formula & symmetry & functional & remark & mixing energy relative to SrCuCl$_{4}$ and SrPdCl$_{4}$ in the I4/mcm structure [meV per atom] \\
\hline
Sr$_{2}$CuPdCl$_{8}$ & Fmmm, orthorhombic & PBEsol+SOC & not the ground state; doubtful: it includes the strain energy of another functional's geometry & -0.121 \\